Relaxed structures from a DFT study of interstitial C near the interface of SiO2 on the polar faces of 4H-SiC (model 3)

They can include metastable forms and reference structures, such as a clean host or a free molecule. Learned potentials proposed many of the starting structures, and made any amorphous part.

A periodic cell (C92H8O62Si119, charge -1, net moment 1 μB), relaxed in r2SCAN:
281
Lattice="11.0972 0 0 -0.4268 11.089 0 -0.2774 0.1456 26.3739" pbc="T T T"
C 4.108 4.506 0.637
C 3.298 7.491 0.626
C 0.039 0.069 0.744
C 8.035 0.815 0.662
C 5.024 1.538 0.71
C 10.128 3.032 0.724
C 7.114 3.777 0.689
C 5.518 9.669 0.685
C 1.957 2.198 0.76
C 1.157 5.239 0.75
C 9.295 5.982 0.78
C 6.314 6.726 0.775
C 0.341 8.185 0.789
C 8.518 8.994 0.81
C 2.416 10.423 0.84
Si 3.711 2.764 1.249
Si 9.773 1.281 1.265
Si 6.733 2.041 1.31
Si 0.725 3.516 1.332
Si 8.837 4.258 1.306
Si 5.838 4.999 1.313
Si 2.866 5.752 1.285
Si 8.03 7.219 1.339
Si 5.024 7.961 1.315
Si 4.19 10.897 1.283
Si -0.106 6.47 1.358
Si 2.037 8.667 1.371
Si 10.234 9.46 1.396
Si 7.184 10.206 1.355
Si 1.623 0.555 1.616
C 9.728 1.29 3.197
C 6.723 2.032 3.203
C 3.718 2.77 3.178
C 0.743 3.512 3.231
C 8.849 4.25 3.209
C 5.853 4.994 3.205
C 2.88 5.742 3.196
C -0.102 6.472 3.249
C 8.016 7.229 3.23
C 5.012 7.957 3.212
C 7.169 10.177 3.236
C 4.166 10.899 3.203
C 2.038 8.678 3.264
C 10.177 9.438 3.28
C 1.611 0.555 3.41
Si 6.3 0.308 3.846
Si 8.436 2.522 3.832
Si 5.432 3.267 3.823
Si 2.454 4.012 3.834
Si 7.572 5.488 3.835
Si 4.58 6.229 3.839
Si 6.725 8.446 3.848
Si 3.34 1.057 3.888
Si 0.308 1.805 3.902
Si 10.559 4.749 3.855
Si 1.605 6.957 3.873
Si 9.723 7.709 3.875
Si 3.741 9.181 3.864
Si 0.765 9.897 3.943
Si 8.879 10.665 3.867
C 6.296 0.303 5.743
C 8.431 2.522 5.735
C 5.436 3.266 5.725
C 2.455 4.01 5.739
C 7.572 5.486 5.735
C 4.581 6.228 5.737
C 6.717 8.439 5.745
C 3.323 1.054 5.777
C 0.315 1.797 5.786
C 10.565 4.75 5.754
C 1.604 6.961 5.768
C 9.714 7.706 5.77
C 3.734 9.183 5.762
C 0.755 9.911 5.819
C 8.864 10.658 5.764
Si 1.604 0.562 6.406
Si 9.707 1.294 6.383
Si 6.717 2.031 6.351
Si 3.735 2.783 6.373
Si 0.75 3.524 6.386
Si 8.856 4.253 6.357
Si 5.859 4.994 6.353
Si 2.881 5.731 6.379
Si -0.103 6.475 6.39
Si 8.002 7.211 6.369
Si 5.009 7.947 6.376
Si 2.034 8.679 6.413
Si 10.137 9.425 6.412
Si 7.151 10.159 6.373
Si 4.166 10.903 6.387
C 6.711 2.027 8.235
C 8.86 4.256 8.239
C 5.853 4.994 8.24
C 1.596 0.562 8.301
C 9.706 1.288 8.26
C 3.725 2.781 8.256
C 0.752 3.521 8.276
C 2.874 5.733 8.271
C -0.1 6.483 8.281
C 8.003 7.211 8.254
C 5.001 7.942 8.266
C 2.027 8.683 8.303
C 10.135 9.428 8.304
C 7.147 10.149 8.262
C 4.154 10.9 8.27
Si 7.144 3.761 8.84
Si 10.979 0.066 8.934
Si 7.997 0.79 8.867
Si 4.993 1.544 8.88
Si 2.031 2.29 8.923
Si 10.135 3.011 8.876
Si 4.143 4.497 8.896
Si 1.17 5.247 8.915
Si 9.288 5.987 8.883
Si 6.297 6.72 8.876
Si 3.296 7.447 8.93
Si 0.319 8.205 8.948
Si 8.433 8.924 8.925
Si 5.434 9.665 8.893
Si 2.448 10.41 8.923
C 7.986 0.777 10.738
C 7.143 3.762 10.703
C 10.969 0.073 10.844
C 4.979 1.542 10.764
C 2.031 2.295 10.83
C 10.133 3 10.753
C 4.13 4.496 10.79
C 1.161 5.25 10.812
C 9.301 5.991 10.766
C 6.302 6.722 10.755
C 3.284 7.441 10.84
C 8.44 8.913 10.838
C 5.427 9.657 10.777
C 2.441 10.413 10.817
C 0.322 8.22 10.866
Si 6.706 2.029 11.293
Si 8.861 4.253 11.31
Si 5.858 4.993 11.322
Si 1.592 0.567 11.447
Si 9.65 1.3 11.429
Si 0.725 3.522 11.412
Si 8.008 7.167 11.444
Si 5.007 7.926 11.404
Si 7.139 10.146 11.395
Si 4.154 10.899 11.404
Si 3.744 2.787 11.482
Si 2.855 5.709 11.485
Si -0.103 6.488 11.46
Si 2.034 8.706 11.503
Si 10.134 9.446 11.522
C 6.697 2.008 13.102
C 8.883 4.263 13.127
C 5.836 5 13.138
C 1.589 0.598 13.327
C 9.593 1.308 13.348
C 0.692 3.526 13.285
C 5.009 7.892 13.277
C 7.121 10.12 13.267
C 4.169 10.894 13.288
C 2.843 5.686 13.442
C -0.084 6.499 13.366
C 8.01 7.121 13.369
C 2.062 8.732 13.439
C 3.772 2.792 13.466
C 10.137 9.471 13.483
Si 6.304 0.343 13.781
Si 0.219 1.804 13.839
Si 3.339 1.034 13.941
Si 8.268 2.665 13.865
Si 5.631 3.312 13.907
Si 10.497 4.769 13.867
Si 7.521 5.275 13.892
Si 4.609 6.15 13.885
Si 6.722 8.363 13.856
Si 1.62 7.002 14.037
Si 9.7 7.691 14.02
Si 3.836 9.171 13.982
Si 8.759 10.672 14.004
Si 2.36 3.925 14.058
Si 0.787 10.005 14.083
C 7.153 3.74 15.118
O 6.421 0.562 15.393
O 0.057 1.866 15.445
O 10.204 4.836 15.48
O 4.813 5.951 15.496
H 9.694 7.654 15.501
O 6.686 8.263 15.479
O 3.388 0.851 15.563
O 4.208 9.152 15.612
O 8.436 10.691 15.634
O 1.997 3.65 15.684
O 1.695 7.183 15.667
O 0.982 10.263 15.725
H 7.163 3.737 16.203
Si 0.944 2.666 16.53
Si 5.535 8.757 16.513
Si 7.091 11.124 16.463
Si 2.354 0.19 16.625
Si 10.438 4.895 17.08
Si 4.666 6.066 17.101
Si 1.781 6.771 17.237
O 1.65 1.476 17.345
O 6.287 9.967 17.286
O 7.894 1.242 17.438
O -0.116 3.419 17.488
O 0.562 5.809 17.515
O 3.129 5.938 17.509
O 5.201 7.544 17.521
O 5.448 4.865 17.816
O 9.19 5.574 17.84
O 2.657 10.566 17.855
O 1.675 7.921 18.349
Si 7.626 1.694 18.953
O 7.02 3.195 18.995
Si 5.69 4.087 19.219
O 10.302 7.711 19.213
Si 9.418 6.334 19.299
Si 2.506 10.541 19.477
O 4.445 3.128 19.612
O 6.57 0.683 19.667
O 9.034 1.622 19.725
Si 0.713 8.195 19.674
O 7.946 6.782 19.782
O 3.805 9.683 19.935
O 1.106 9.797 19.878
O 2.996 0.948 20.131
O 10.058 5.153 20.186
O 5.915 5.193 20.372
O 5.695 7.847 20.529
Si 6.669 6.582 20.736
Si 3.85 2.17 20.795
Si 4.705 8.994 21.085
Si 6.353 0.628 21.286
Si 9.159 1.809 21.335
C 0.968 7.359 21.308
O 5.065 1.528 21.655
O 9.671 3.244 21.683
O 5.627 10.18 21.742
O 3.025 3.079 21.834
Si 10.437 4.795 21.757
O 7.669 1.335 21.926
O 0.017 6.584 21.868
O 10.144 0.677 21.966
O 3.679 8.286 22.105
O 2.973 5.737 22.208
O 0.773 4.201 22.291
O 7.14 6.482 22.28
Si 2.431 7.28 22.402
Si 2.329 4.306 22.628
O 9.436 5.224 22.971
O 8.775 9.665 23.242
Si 8.163 6.009 23.431
Si 9.52 11.096 23.401
O 2.048 7.541 24.01
O -0.114 11.061 24.102
O 8.7 7.297 24.244
O 2.619 4.233 24.257
Si 8.113 8.761 24.402
O 9.044 0.827 24.462
O 6.503 8.684 24.536
O 7.398 5.168 24.569
O 7.277 2.531 24.661
O 5.148 3.916 24.682
O 4.007 9.092 24.728
O 5.948 11.176 24.684
O 4.165 6.37 24.826
Si 3.872 4.79 25.132
Si 3.239 7.699 25.108
Si 7.616 1.049 25.171
Si 6.676 3.901 25.209
Si 5.416 9.715 25.198
Si 0.827 0.412 25.552
O 1.37 1.983 25.715
O 8.607 9.42 25.794
O 1.75 10.567 25.79
H 4.745 1.673 25.985
H 9.888 3.201 25.998
H 0.839 5.381 26.024
H 9.049 6.154 26.062
H 6.057 6.864 26.055
H 0.069 8.339 26.065

A periodic cell (C92H8O62Si119), relaxed in r2SCAN:
281
Lattice="11.0972 0 0 -0.4268 11.089 0 -0.2774 0.1456 26.3739" pbc="T T T"
C 4.123 4.495 0.59
C 3.271 7.485 0.586
C 0.035 0.049 0.736
C 8.033 0.783 0.661
C 5.029 1.522 0.688
C 1.957 2.181 0.739
C 10.128 3.009 0.719
C 7.135 3.76 0.668
C 1.153 5.219 0.735
C 5.508 9.641 0.671
C 9.296 5.965 0.785
C 6.311 6.706 0.752
C 0.331 8.17 0.783
C 8.507 8.975 0.816
C 2.413 10.408 0.831
Si 3.715 2.75 1.22
Si 9.77 1.259 1.265
Si 6.738 2.022 1.298
Si 0.725 3.495 1.325
Si 8.848 4.239 1.312
Si 5.849 4.977 1.294
Si 2.865 5.737 1.255
Si 8.027 7.199 1.339
Si 5.011 7.938 1.295
Si 4.187 10.881 1.272
Si -0.106 6.454 1.359
Si 2.026 8.656 1.368
Si 10.227 9.443 1.397
Si 7.173 10.18 1.361
Si 1.623 0.541 1.608
C 9.729 1.272 3.192
C 6.727 2.017 3.189
C 3.722 2.758 3.153
C 0.746 3.495 3.22
C 8.854 4.233 3.208
C 5.859 4.976 3.185
C 2.884 5.727 3.169
C -0.098 6.456 3.244
C 8.015 7.212 3.225
C 5.009 7.937 3.192
C 7.165 10.159 3.234
C 4.168 10.884 3.19
C 2.038 8.663 3.255
C 10.176 9.422 3.276
C 1.613 0.54 3.4
Si 6.301 0.294 3.841
Si 8.44 2.505 3.829
Si 5.437 3.252 3.81
Si 2.459 3.997 3.818
Si 7.576 5.471 3.831
Si 4.583 6.211 3.824
Si 6.723 8.428 3.843
Si 3.344 1.045 3.875
Si 0.311 1.79 3.897
Si 10.565 4.732 3.853
Si 1.61 6.94 3.864
Si 9.726 7.692 3.873
Si 3.742 9.165 3.854
Si 0.767 9.883 3.938
Si 8.879 10.649 3.866
C 6.303 0.29 5.736
C 8.439 2.508 5.729
C 5.444 3.252 5.712
C 2.464 3.996 5.724
C 10.573 4.736 5.748
C 7.579 5.472 5.729
C 4.588 6.213 5.723
C 6.722 8.424 5.738
C 3.331 1.041 5.764
C 0.322 1.784 5.779
C 1.612 6.946 5.758
C 9.72 7.691 5.765
C 3.741 9.169 5.751
C 0.762 9.897 5.812
C 8.87 10.643 5.76
Si 6.726 2.019 6.345
Si 5.867 4.98 6.345
Si 1.612 0.549 6.399
Si 9.715 1.28 6.38
Si 3.744 2.77 6.362
Si 0.759 3.51 6.379
Si 8.864 4.239 6.353
Si 2.889 5.717 6.37
Si -0.094 6.461 6.385
Si 8.008 7.197 6.366
Si 5.015 7.932 6.368
Si 2.042 8.665 6.406
Si 10.144 9.411 6.41
Si 7.158 10.145 6.368
Si 4.174 10.89 6.378
C 6.725 2.016 8.229
C 3.738 2.77 8.245
C 8.872 4.245 8.237
C 5.864 4.983 8.232
C 1.607 0.549 8.293
C 9.719 1.276 8.257
C 0.764 3.509 8.269
C 2.885 5.72 8.263
C -0.089 6.472 8.277
C 8.014 7.201 8.252
C 5.013 7.929 8.259
C 2.037 8.669 8.296
C 10.146 9.415 8.302
C 7.16 10.137 8.258
C 4.167 10.887 8.261
Si 7.155 3.752 8.835
Si 10.991 0.053 8.931
Si 8.012 0.779 8.865
Si 5.008 1.533 8.867
Si 2.044 2.277 8.912
Si 10.149 2.999 8.873
Si 4.155 4.487 8.887
Si 1.183 5.236 8.911
Si 9.3 5.977 8.881
Si 6.309 6.708 8.871
Si 3.309 7.434 8.922
Si 0.33 8.193 8.947
Si 8.445 8.913 8.925
Si 5.45 9.653 8.886
Si 2.461 10.396 8.913
C 8.007 0.769 10.74
C 5 1.532 10.749
C 7.155 3.757 10.7
C -0.112 0.061 10.845
C 2.05 2.281 10.818
C 10.15 2.991 10.752
C 4.146 4.49 10.783
C 1.176 5.239 10.811
C 9.315 5.983 10.766
C 6.317 6.713 10.753
C 3.301 7.43 10.834
C 8.456 8.905 10.844
C 5.449 9.646 10.772
C 2.46 10.399 10.806
C 0.335 8.208 10.871
Si 6.724 2.022 11.285
Si 8.875 4.245 11.303
Si 5.87 4.989 11.323
Si 1.613 0.552 11.434
Si 9.671 1.293 11.433
Si 0.747 3.508 11.404
Si 8.022 7.159 11.445
Si 5.025 7.917 11.4
Si 7.158 10.139 11.402
Si 4.177 10.889 11.384
Si 3.766 2.777 11.459
Si 2.87 5.703 11.48
Si -0.09 6.475 11.464
Si 2.052 8.692 11.494
Si 10.15 9.437 11.53
C 6.721 2.006 13.094
C 8.899 4.257 13.121
C 5.847 5.001 13.149
C 1.619 0.58 13.314
C 0.725 3.507 13.281
C 5.029 7.887 13.277
C 7.144 10.12 13.285
C 4.198 10.887 13.262
C 9.624 1.309 13.365
C 3.801 2.784 13.43
C 2.856 5.684 13.445
C -0.072 6.479 13.384
C 8.023 7.117 13.377
C 2.084 8.717 13.428
C 10.156 9.465 13.511
Si 6.323 0.346 13.78
Si 0.262 1.786 13.841
Si 3.373 1.028 13.897
Si 8.288 2.662 13.862
Si 5.651 3.305 13.895
Si 10.522 4.735 13.853
Si 7.538 5.271 13.888
Si 4.615 6.153 13.894
Si 6.738 8.361 13.867
Si 2.405 3.913 14.032
Si 1.63 6.998 14.049
Si 9.713 7.678 14.03
Si 3.855 9.171 13.957
Si 8.777 10.681 14.032
Si 0.824 9.989 14.077
C 7.168 3.735 15.116
O 6.428 0.6 15.396
O 3.465 0.855 15.518
O 0.181 1.813 15.459
O 10.235 4.684 15.473
O 4.753 5.981 15.524
H 9.697 7.619 15.514
O 6.693 8.274 15.496
O 4.221 9.185 15.589
O 2.116 3.612 15.669
O 1.669 7.222 15.687
O 1.082 10.223 15.721
O 8.44 10.76 15.671
H 7.18 3.734 16.201
Si 7.51 0.095 16.486
Si 1.122 2.587 16.515
Si 5.535 8.799 16.507
Si 2.491 0.135 16.584
Si 10.514 4.714 17.051
Si 4.588 6.144 17.119
Si 1.676 6.827 17.264
O 6.285 10.008 17.291
O 1.802 1.397 17.354
O 7.829 1.296 17.514
O 0.127 3.348 17.524
O 0.442 5.85 17.457
O 5.158 7.611 17.532
O 3.052 6.043 17.576
O 2.871 10.518 17.782
O 5.393 4.969 17.868
O 9.159 5.006 17.895
O 1.506 7.965 18.403
Si 7.523 1.773 19.014
O 6.917 3.278 19.104
O 10.034 7.157 19.117
Si 5.558 4.162 19.253
Si 9.235 5.726 19.337
Si 2.76 10.571 19.396
O 4.333 3.168 19.553
O 6.49 0.739 19.734
O 8.92 1.753 19.845
Si 0.866 8.503 19.82
O 7.809 6.12 19.894
O 3.93 9.547 19.857
O 1.318 10.044 19.902
C 10.113 8.124 20.017
O 3.247 0.934 20.077
O 10.197 4.855 20.302
O 5.562 5.197 20.508
O 5.925 7.865 20.593
Si 3.866 2.231 20.788
Si 6.566 6.413 20.871
Si 4.797 8.928 21.067
O 1.371 7.73 21.176
Si 6.246 0.639 21.348
Si 9.02 1.666 21.453
O 5.078 1.691 21.726
O 2.893 3.07 21.757
O 5.498 10.206 21.788
Si 10.29 4.406 21.86
O 10.114 0.604 21.974
O 7.597 1.165 22.049
O 9.37 3.105 22.07
O 2.724 5.73 22.088
O 3.818 8.129 22.062
Si 2.448 7.312 22.309
O 0.666 4.142 22.429
O 7.049 6.285 22.405
Si 2.267 4.275 22.623
O 9.63 5.593 22.708
O 8.73 9.618 23.265
Si 8.253 5.967 23.426
Si 9.5 11.03 23.433
O 1.999 7.622 23.873
O -0.125 11.011 24.103
O 2.708 4.204 24.197
O 8.638 7.253 24.3
Si 8.046 8.722 24.419
O 9.037 0.824 24.454
O 7.84 4.853 24.497
O 6.438 8.601 24.518
O 5.304 4.177 24.593
O 7.111 2.409 24.662
O 4.068 6.421 24.747
O 3.951 9.123 24.688
O 5.967 11.089 24.66
Si 3.924 4.836 25.095
Si 3.159 7.744 25.054
Si 7.598 0.98 25.18
Si 6.772 3.869 25.189
Si 5.383 9.668 25.19
Si 0.82 0.387 25.552
O 1.361 1.963 25.692
O 8.536 9.415 25.788
O 1.744 10.544 25.78
H 4.761 1.648 25.962
H 9.882 3.179 25.994
H 0.821 5.359 26.01
H 6.052 6.853 26.031
H 9.051 6.127 26.07
H 0.055 8.329 26.059

A periodic cell (C92H8O62Si119), relaxed in r2SCAN:
281
Lattice="11.0972 0 0 -0.4268 11.089 0 -0.2774 0.1456 26.3739" pbc="T T T"
C 4.118 4.503 0.61
C 3.308 7.489 0.632
C 0.05 0.064 0.738
C 8.044 0.806 0.664
C 5.036 1.533 0.698
C 1.967 2.193 0.747
C 10.139 3.026 0.718
C 7.129 3.773 0.672
C 1.167 5.234 0.743
C 5.528 9.66 0.684
C 9.307 5.978 0.777
C 6.324 6.721 0.763
C 0.351 8.182 0.784
C 8.527 8.994 0.811
C 2.428 10.418 0.835
Si 3.722 2.759 1.236
Si 9.784 1.276 1.266
Si 6.744 2.037 1.307
Si 0.735 3.51 1.328
Si 8.852 4.253 1.304
Si 5.852 4.993 1.302
Si 2.875 5.745 1.282
Si 8.042 7.215 1.335
Si 5.039 7.956 1.321
Si 4.201 10.893 1.281
Si -0.095 6.467 1.358
Si 2.044 8.667 1.376
Si 10.245 9.456 1.397
Si 7.193 10.199 1.364
Si 1.635 0.552 1.613
C 9.74 1.285 3.192
C 6.735 2.029 3.195
C 3.73 2.767 3.164
C 0.755 3.507 3.223
C 8.861 4.245 3.203
C 5.865 4.989 3.192
C 2.893 5.736 3.186
C -0.089 6.468 3.244
C 8.028 7.225 3.223
C 5.026 7.951 3.209
C 7.179 10.173 3.236
C 4.179 10.895 3.196
C 2.05 8.674 3.261
C 10.188 9.434 3.276
C 1.623 0.551 3.403
Si 6.312 0.305 3.844
Si 8.448 2.517 3.828
Si 5.445 3.263 3.816
Si 2.466 4.006 3.827
Si 7.585 5.483 3.829
Si 4.593 6.223 3.834
Si 6.739 8.441 3.848
Si 3.353 1.054 3.882
Si 0.32 1.801 3.899
Si 10.572 4.744 3.851
Si 1.618 6.951 3.869
Si 9.736 7.704 3.873
Si 3.753 9.177 3.862
Si 0.777 9.894 3.941
Si 8.892 10.661 3.867
C 6.31 0.299 5.738
C 8.445 2.518 5.729
C 5.45 3.261 5.716
C 2.47 4.004 5.731
C 10.579 4.745 5.747
C 7.586 5.481 5.727
C 4.595 6.222 5.729
C 6.732 8.434 5.741
C 3.337 1.05 5.768
C 0.329 1.793 5.78
C 1.619 6.956 5.761
C 9.729 7.701 5.764
C 3.748 9.178 5.756
C 0.769 9.907 5.814
C 8.879 10.653 5.76
Si 6.732 2.027 6.346
Si 5.875 4.989 6.346
Si 1.619 0.558 6.401
Si 9.721 1.29 6.379
Si 3.749 2.778 6.366
Si 0.764 3.519 6.381
Si 8.871 4.248 6.352
Si 2.895 5.726 6.373
Si -0.088 6.47 6.385
Si 8.017 7.205 6.365
Si 5.024 7.941 6.37
Si 2.049 8.674 6.407
Si 10.152 9.42 6.408
Si 7.166 10.154 6.368
Si 4.18 10.899 6.381
C 6.728 2.022 8.229
C 3.741 2.776 8.248
C 8.877 4.251 8.234
C 5.871 4.989 8.232
C 8.02 7.206 8.249
C 1.611 0.558 8.294
C 9.723 1.284 8.255
C 0.767 3.517 8.27
C 2.89 5.727 8.263
C -0.084 6.478 8.276
C 5.018 7.936 8.258
C 2.042 8.678 8.296
C 10.152 9.423 8.299
C 7.164 10.144 8.256
C 4.17 10.895 8.262
Si 7.162 3.756 8.834
Si 10.995 0.061 8.928
Si 8.015 0.786 8.861
Si 5.01 1.54 8.87
Si 2.047 2.286 8.916
Si 10.152 3.007 8.873
Si 4.16 4.492 8.885
Si 1.186 5.242 8.909
Si 9.305 5.982 8.879
Si 6.315 6.715 8.868
Si 3.313 7.442 8.92
Si 0.335 8.199 8.943
Si 8.45 8.918 8.919
Si 5.452 9.66 8.883
Si 2.463 10.405 8.914
C 8.006 0.772 10.733
C 7.164 3.757 10.698
C 6.321 6.717 10.747
C -0.111 0.068 10.84
C 4.998 1.537 10.753
C 2.048 2.291 10.824
C 10.151 2.995 10.752
C 4.151 4.492 10.777
C 1.179 5.244 10.808
C 9.319 5.985 10.763
C 3.302 7.436 10.829
C 8.459 8.907 10.834
C 5.446 9.652 10.768
C 2.457 10.408 10.806
C 0.338 8.213 10.864
Si 6.725 2.024 11.284
Si 8.882 4.249 11.31
Si 5.877 4.988 11.31
Si 1.609 0.562 11.437
Si 9.669 1.296 11.425
Si 0.742 3.518 11.409
Si 8.026 7.162 11.437
Si 5.026 7.921 11.391
Si 7.158 10.14 11.387
Si 4.173 10.893 11.386
Si 3.764 2.784 11.464
Si 2.876 5.703 11.469
Si -0.086 6.48 11.457
Si 2.052 8.7 11.489
Si 10.152 9.441 11.517
C 6.717 2.002 13.094
C 8.906 4.259 13.133
C 5.857 4.994 13.128
C 1.609 0.593 13.32
C 0.711 3.522 13.289
C 5.029 7.887 13.266
C 7.141 10.115 13.261
C 4.187 10.886 13.267
C 9.615 1.305 13.351
C 3.794 2.79 13.443
C 2.867 5.679 13.425
C -0.066 6.49 13.372
C 8.029 7.116 13.366
C 2.081 8.725 13.424
C 10.157 9.468 13.486
Si 6.319 0.336 13.762
Si 0.242 1.799 13.839
Si 6.741 8.358 13.846
Si 3.364 1.034 13.908
Si 8.285 2.659 13.861
Si 5.649 3.306 13.892
Si 10.515 4.763 13.882
Si 7.538 5.271 13.885
Si 4.63 6.145 13.865
Si 2.389 3.92 14.04
Si 1.646 6.993 14.012
Si 9.718 7.688 14.018
Si 3.853 9.165 13.962
Si 8.776 10.67 14.002
Si 0.813 9.998 14.07
C 7.166 3.734 15.112
O 6.415 0.544 15.379
O 3.434 0.872 15.532
O 0.096 1.863 15.452
O 10.222 4.827 15.513
O 4.831 5.947 15.482
H 9.709 7.648 15.501
O 6.7 8.261 15.473
O 1.746 7.164 15.647
O 4.216 9.145 15.598
O 8.443 10.7 15.637
O 2.046 3.646 15.677
O 1.04 10.249 15.717
H 7.173 3.726 16.198
Si 7.084 11.114 16.445
Si 1.012 2.649 16.52
Si 5.542 8.752 16.496
Si 2.423 0.186 16.587
Si 10.501 4.869 17.103
Si 4.699 6.057 17.08
Si 1.838 6.751 17.201
O 1.711 1.453 17.337
O 6.29 9.959 17.283
O 7.839 1.24 17.434
O -0.011 3.414 17.515
O 0.584 5.848 17.522
O 3.164 5.903 17.512
O 5.21 7.54 17.512
O 5.505 4.869 17.8
O 2.783 10.583 17.804
O 9.283 5.457 17.997
O 1.764 7.929 18.306
Si 7.561 1.661 18.946
O 7.037 3.189 19.046
O 10.364 7.736 19.148
Si 5.717 4.113 19.212
Si 9.531 6.343 19.363
Si 2.544 10.585 19.405
Si 0.75 8.315 19.524
O 4.454 3.182 19.613
O 6.47 0.694 19.675
O 8.97 1.507 19.728
O 1.068 9.92 19.698
O 8.068 6.745 19.897
O 3.734 9.631 19.964
O 3.03 0.976 20.081
O 5.945 5.231 20.355
O 10.351 5.358 20.38
O 5.768 7.883 20.516
Si 3.831 2.216 20.765
Si 6.715 6.596 20.757
Si 4.705 8.967 21.071
Si 6.255 0.625 21.295
Si 9.054 1.668 21.328
C 0.923 7.813 21.387
O 9.424 3.19 21.64
O 5.013 1.581 21.68
O 2.924 3.118 21.749
Si 10.305 4.526 21.771
O 5.539 10.188 21.755
O 10.139 0.683 21.993
O 7.604 1.241 21.952
O -0.157 7.909 21.964
O 2.717 5.778 22.081
O 3.741 8.197 22.11
O 7.117 6.465 22.32
O 0.662 4.179 22.365
Si 2.421 7.337 22.456
Si 2.253 4.308 22.605
O 9.551 5.416 22.859
O 8.734 9.677 23.247
Si 8.201 6.03 23.428
Si 9.518 11.08 23.434
O 2.025 7.576 24.035
O -0.107 11.042 24.1
O 2.65 4.26 24.193
O 8.695 7.303 24.271
Si 8.088 8.763 24.411
O 9.057 0.854 24.465
O 7.571 5.048 24.518
O 6.48 8.647 24.527
O 7.218 2.481 24.649
O 5.198 4.006 24.631
O 3.995 9.105 24.722
O 5.974 11.138 24.672
O 4.136 6.395 24.782
Si 3.892 4.812 25.113
Si 3.235 7.722 25.138
Si 7.619 1.025 25.183
Si 6.708 3.885 25.198
Si 5.417 9.699 25.204
Si 0.837 0.404 25.555
O 1.378 1.979 25.698
O 8.576 9.445 25.787
O 1.761 10.561 25.784
H 4.761 1.662 25.973
H 9.897 3.19 25.993
H 0.846 5.379 26.017
H 6.064 6.869 26.043
H 9.065 6.146 26.061
H 0.078 8.339 26.06
